Calculated properties

compound  space group  method  result  observed
TaCoIr  Pmma  r²SCAN  mass density 17.06 g/cm3; average nearest-neighbor distance ⟨d_NN⟩ 2.630 angstrom; lattice constant a 3.815 angstrom; lattice parameter b 3.746 angstrom; c lattice constant 11.77 angstrom  -
PbCu₂O₃  Pmmn  GGA-PBEsol  mass density 7.642 g/cm3; average nearest-neighbor distance ⟨d_NN⟩ 1.962 angstrom; lattice constant a 3.954 angstrom; lattice parameter b 11.08 angstrom; c lattice constant 3.793 angstrom; mean distance d_avg of the 8 nearest atoms from the Pb site 2.731 angstrom  -
CaCu2Sn2  I4/mmm  GGA-PBEsol  mass density 6.430 g/cm3; average nearest-neighbor distance ⟨d_NN⟩ 2.726 angstrom; lattice constant a 4.365 angstrom; c lattice constant 10.97 angstrom; mean distance d_avg of the 4 nearest atoms from the Cu site 2.560 angstrom  -
Ti2MnIr2PdGa2  P-4m2  r²SCAN  mass density 11.60 g/cm3; average nearest-neighbor distance ⟨d_NN⟩ 2.603 angstrom; lattice constant a 4.222 angstrom; c lattice constant 6.271 angstrom; mean distance d_avg of the 14 nearest atoms from the Ga site 2.804 angstrom  -
CoRuNiSi6  P3m1  r²SCAN  mass density 5.335 g/cm3; average nearest-neighbor distance ⟨d_NN⟩ 2.314 angstrom; lattice constant a 3.819 angstrom; c lattice constant 9.541 angstrom; mean distance d_avg of the 8 nearest atoms from the Ru site 2.422 angstrom  -
Rb₃VTe₄  I-43m  HSE  mass density 3.947 g/cm3; average nearest-neighbor distance ⟨d_NN⟩ 2.911 angstrom; lattice constant a 8.829 angstrom; mean distance d_avg of the 4 nearest atoms from the Rb site 3.605 angstrom  -
GaIn₄AsSb₄  Cm  r²SCAN  mass density 5.573 g/cm3; average nearest-neighbor distance ⟨d_NN⟩ 2.695 angstrom; lattice constant a 14.97 angstrom; lattice parameter b 4.515 angstrom; c lattice constant 11.05 angstrom; conventional unit cell angle β 119.5 °  -
SeO2  P42/mnm  rev-vdW-DF2  mass density 5.113 g/cm3; average nearest-neighbor distance ⟨d_NN⟩ 2.040 angstrom; lattice constant a 4.773 angstrom; c lattice constant 3.164 angstrom; d_min(Se–any atom) 2.040 angstrom  SeO2 (downeyite, P42/mbc): density = 4.161 g/cm³ (X-ray)
Ti₂Mo₅Co  Pmmm  r²SCAN  mass density 8.743 g/cm3; average nearest-neighbor distance ⟨d_NN⟩ 2.646 angstrom; lattice constant a 3.140 angstrom; lattice parameter b 4.392 angstrom; c lattice constant 8.738 angstrom; mean distance d_avg of the 14 nearest atoms from the Ti site 2.874 angstrom  -
MgCo₂In  P4/mmm  GGA-PBEsol  mass density 7.716 g/cm3; average nearest-neighbor distance ⟨d_NN⟩ 2.619 angstrom; lattice constant a 4.245 angstrom; c lattice constant 3.069 angstrom; mean distance d_avg of the 14 nearest atoms from the In site 2.793 angstrom  -
C₇H₇BrO₄  P-1  HSE06+D3  mass density 1.912 g/cm3; average nearest-neighbor distance ⟨d_NN⟩ 1.155 angstrom; lattice constant a 3.872 angstrom; lattice parameter b 8.201 angstrom; c lattice constant 13.05 angstrom; mean radius of the first coordination shell around the bromine site 1.886 angstrom  -
ScB₄N₅  I-4  GGA-PBEsol  mass density 3.692 g/cm3; average nearest-neighbor distance ⟨d_NN⟩ 1.611 angstrom; lattice constant a 5.983 angstrom; c lattice constant 3.976 angstrom; mean distance d_avg of the 4 nearest atoms from the Sc site 2.007 angstrom  -
Ca₃La₆BC₂Ga₃  C2/m  r²SCAN  mass density 4.883 g/cm3; average nearest-neighbor distance ⟨d_NN⟩ 2.693 angstrom; lattice constant a 12.41 angstrom; lattice parameter b 7.287 angstrom; c lattice constant 9.008 angstrom; conventional unit cell angle β 90.17 °  -
RuMo₂SiN₂  P4mm  r²SCAN  mass density 8.450 g/cm3; average nearest-neighbor distance ⟨d_NN⟩ 2.164 angstrom; lattice constant a 2.894 angstrom; c lattice constant 8.188 angstrom; mean radius of the first coordination shell around the ruthenium site 2.100 angstrom  -
Zn2Hg2S3Te  Pmmm  r²SCAN  mass density 7.514 g/cm3; average nearest-neighbor distance ⟨d_NN⟩ 2.676 angstrom; lattice constant a 3.884 angstrom; lattice parameter b 5.471 angstrom; c lattice constant 7.859 angstrom; mean distance d_avg of the 6 nearest atoms from the Zn site 2.755 angstrom  -
SiSeO  P31  r²SCAN  mass density 3.498 g/cm3; average nearest-neighbor distance ⟨d_NN⟩ 1.837 angstrom; lattice constant a 5.741 angstrom; c lattice constant 6.140 angstrom; mean distance d_avg of the 2 nearest atoms from the Si site 1.637 angstrom  -